When an Au atom occupying a Zn lattice site (Au_Zn) in ilmenite-type zinc metagermanate (substitution level 1/8) is calculated with DFT (LDA), the total spin magnetic moment of the cell is 0.999 Bohr magnetons and the max. atomic spin moment m_s is 0.502 Bohr magnetons.
We ran PET-OMAD-S (machine-learned potential) on Ge1 Ir1 Y2 (P2₁/m) and found that its lowest ω_opt(Γ) (< 0 if imaginary) is 64.22 cm⁻¹.
When the (11-20) surface plane of Nb2 Ru3 Ti1 (P-3m1) (slab thickness = 8.8 Å) is calculated with rev-vdW-DF2 (remark: doubtful: it includes the strain energy of another functional's geometry), the surface energy σ is 2.28 J m⁻².
When Mg1 O4 Ti2 (Cmcm) is calculated with SevenNet-l3i5 (machine-learned potential), the formation energy is -2.81 eV atom⁻¹.
We ran PET-OMat-S (machine-learned potential) on As1 Np1 Te1 (P4/nmm) and found that its volume per atom is 25.3 Å^3/atom.
We ran DFT-PBEsol on the (110) surface of ScMnRh2 (Fm-3m) (4.4 Å film) and found that its total magnetic moment per atom is 0.97 μB/atom.
We ran PET-OMat-S (machine-learned potential) on Bi1 Sb1 Sc8 Te6 (Fmm2) and found that its G_VRH is 33.33 GPa, its VRH Young's modulus is 84.88 GPa, its ω_max(Γ) of the simulation cell is 232.3 cm⁻¹, its excess enthalpy over a mechanical mixture of Pmm2 Sc₄SbTe₃ and Pmm2 Sc₄BiTe₃ is -0.398 meV atom⁻¹, its Voigt-Reuss-Hill Poisson ratio ν_VRH is 0.273 and its v_L (polycrystal) is 4.311 km/s.
We ran DFT-PBEsol on the (010) surface of Sr2ZnGa2 (C2/m) (9.4 Å film) and found that its surface energy σ is 0.80 J m⁻².
We ran r2SCAN+D3(BJ) on Ga5 In1 S4 Se2 (Cm) and found that its calculated direct gap E_g,dir is 1.614 eV.
We ran DFT-r2SCAN on Hg substituting for Al (site 6 of 6) in Al8P7As (Amm2) (1 in 16) (remark: doubtful) and found that its total spin magnetic moment of the cell is 0.333 Bohr magnetons and its max. atomic spin moment m_s is 0.053 Bohr magnetons.
When the (11-20) surface of BaNi2Si (R-3m) (12.0 Å film) is calculated with WC, the average DOS within approximately ±0.2 eV of the Fermi level is 0.654 states/eV per atom.
When the (110) surface plane of Fe1 Ga3 Sc4 (P4/mmm) (slab thickness = 11.3 Å) is calculated with DFT-r2SCAN, the work function is 3.88 eV.
When a Fe atom occupying a W lattice site (Fe_W) in Ba2 O5 W1 (Pnma) (substitution level 1/4) is calculated with DFT-r2SCAN, the a is 7.391 Å, the b is 5.697 Å, the c is 11.50 Å, the mean dopant-site bond length (CN = 6) is 1.873 Å and the change in average atomic volume is -1.399 %.
When Br1 Eu2 H3 (P-3m1) is calculated with DFT-r2SCAN, the total magnetic moment per atom is 2.33 μB/atom.
We ran PBEsol+DMFT on Al4 Co1 Ni3 (Cmmm) and found that its maximum PM-phase persistent d-shell moment is 0.295 Bohr magnetons and its maximum equal-time d-shell moment is 1.334 Bohr magnetons.
When Si (C2/m) is calculated with DFT-HSE06, the shortest distance between non-H atoms is 2.336 Å.
When a Fe atom occupying an Ag lattice site (Fe_Ag) in Ag1 C1 N1 O1 (R-3) (substitution level 1/6) is calculated with SCAN+rVV10 (remark: doubtful: it includes the strain energy of another functional's geometry), the energy of substitution is 0.13 eV.
When the (110) surface plane of Ge4 Hf1 Ti1 (C2/m) (slab thickness = 8.9 Å) is calculated with DFT-HSE06, the calculated bandgap energy is 0.00 eV.
When Ag4 As1 Sb3 Se8 (R-3m) is calculated with PET-OMat-S (machine-learned potential), the G_VRH is 18.49 GPa, the VRH Young's modulus is 50.11 GPa, the elastic stiffness c11 is 92.68 GPa, the elastic stiffness c12 is 45.38 GPa, the elastic stiffness c13 is 44.87 GPa and the elastic stiffness c33 is 68.65 GPa.
We ran DFT-r2SCAN on Yb1 Zn11 (I4₁/amd) (remark: doubtful) and found that its average DOS within approximately ±0.4 eV of the Fermi level is 0.940 states/eV per atom.
We ran DFT-HSE06 on a neutral native O interstitial (Oᵢ) in tetragonal perovskite SrNbO₃ (I4/mcm) (30-atom cell, chemical potentials of the pure elements) (remark: doubtful: it includes the strain energy of another functional's geometry) and found that its ΔE_f is -2.57 eV.
When the (110) surface plane of Mg3 Rh4 V1 (P4/mmm) (slab thickness = 4.3 Å) is calculated with DFT-r2SCAN, the average nearest-neighbor distance is 2.516 Å, the slab thickness between the outermost nuclei is 3.393 Å and the shortest interatomic distance d_min is 2.350 Å.
We ran HISS on a neutral Te vacancy (V_Te) (site 3 of 3) in Mo2 Re2 S5 Te3 (Pm) (48 atoms per supercell) and found that its average DOS within approximately ±0.4 eV of the Fermi level is 0.187 states/eV per atom.
When a neutral Si vacancy (V_Si) (site 5 of 5) in Ge3 Mo4 Si5 (P4mm) (48-atom cell, chemical potentials of the pure elements) is calculated with r2SCAN+D3(BJ)-ATM, the ΔE_f is 3.06 eV.
When N substituting for O (next to 1 Mn and 2 Ti) in TiMnO4 (P21/c) (1 in 24) is calculated with r2SCAN+rVV10, the total spin magnetic moment of the cell is 1 Bohr magnetons and the max. atomic spin moment m_s is 2.558 Bohr magnetons.
We ran DFT (LDA) on a Hg atom occupying a Zn lattice site (Hg_Zn) in Al2 Ba2 Zn1 (C2/m) (substitution level 1/7) and found that its average DOS within approximately ±0.4 eV of the Fermi level is 0.780 states/eV per atom.
We ran AM05 on the (001) surface plane of zinc tantalate (P4₂/mnm) (slab thickness = 13.7 Å) and found that its surface energy σ is 2.02 J m⁻².
We ran DFT (LDA) on beryllium oxide (P4₂/mnm) and found that its threshold energy for strong absorption (10 per micrometer) is 7.978 eV, its R(589 nm) is 7.297 %, its real refractive index (589 nm) is 1.740, its extinction coefficient κ (λ = 589 nm) is 0.000, its real refractive index (193 nm) is 1.932 and its extinction coefficient κ (λ = 193 nm) is 0.000. In experiments on BeO (bromellite (wurtzite type), P63mc), the refractive index is 1.719 (at 589 nm).
When Ir12CoNi2 (I4/m) is calculated with PET-OMat-S (machine-learned potential), the bulk modulus is 299 GPa.
When Ge5 Se2 Sn2 Te5 (Cm) is calculated with DFT-HSE06, the calculated largest E_g near the Fermi energy is 0.718 eV and the calculated HOMO-LUMO energy gap ΔE_HL is 0.718 eV.
When C4 Ge2 Pb3 Si3 (Cm) is calculated with DFT-PBEsol, the average DOS within approximately ±0.4 eV of the Fermi level is 0.262 states/eV per atom.
We ran DFT-r2SCAN on a Rh atom occupying a Ti lattice site (Rh_Ti) (8-fold site) in pentatitanium trisilicide (P6₃/mcm) (substitution level 1/20) and found that its average DOS within approximately ±0.4 eV of the Fermi level is 0.673 states/eV per atom.